Computed values

We ran vdW-DF-C09 on Al<sub>5</sub>GaPSb<sub>2</sub>As<sub>3</sub> (Pm) (remark: doubtful: it includes the strain energy of another functional's geometry) and found that its ΔE<sub>f</sub> is -0.33 eV per atom.
We ran MACE-MPA-0 (machine-learned potential) on LuNbO4 (I41/amd) and found that its ΔE<sub>f</sub> is -3.20 eV per atom.
We ran PW91 on Ga<sub>2</sub>CS (R3m) (remark: doubtful: it includes the strain energy of another functional's geometry) and found that its ΔE<sub>f</sub> is -0.07 eV per atom.
When thortveitite-type V<sub>2</sub>Cd<sub>2</sub>O<sub>7</sub> is calculated with r2SCAN, the ΔE<sub>f</sub> is -2.17 eV per atom.